{"compound": "Co single atom on pristine 1T-phase TiS2 monolayer, free-standing", "method": "RPBE on r2SCAN+rVV10 geometries", "remark": "not checked against measurements", "permeation barrier across the sheet, referenced to the lowest-energy site [eV]": 1.81}
{"compound": "one zinc atom on an unsupported 1T-HfS2 monolayer with two sulfur vacancies, one on each side, at the closest possible distance", "method": "r2SCAN+rVV10", "remark": "not checked against measurements", "permeation barrier across the sheet, referenced to the lowest-energy site [eV]": 0.92}